Simulation summary

When interstitial H in amorphous Ga-Sn-Zn oxide (Ga:Sn:Zn = 1:2:4) is calculated with HISS (remark: a learned potential made the glass; not checked against measurements), the standard deviation over sites of the energy as a hydroxyl beside two trapped electrons less that as a hydride (charge -1) is 0.47 eV.